DFT results

A freestanding sheet of FeCl3 was studied in LDA+U, where its electron affinity equals 6.04 eV. Within DFT-r2SCAN, PbZrO3 (space group Amm2) (-2% uniaxial strain along [010]) is found to have a mean electron effective mass of 0.36 m_e.